## amorphous SiO2 with 4.1 OH per nm², band of the antisymmetric N-C stretch of CH2 bonded to C and N (mixed with the skeletal bend at CH2 bonded to two C; 2 modes per cell) at the reacting site after the step O-H* + SiMe3(NC4H8) → O-SiMe2(NC4H8)* + CH4, 1.5 nm² cell
r²SCAN+rVV10 results
remark: one small patch, and a learned potential made the glass; the product may have lower forms
d_avg of the bonds involved in the stretching mode: 1.496 angstrom
longitudinal Cartesian force constant between the bonded atoms: 14.0 eV/Å²
participation of the named motion in the band: 22 %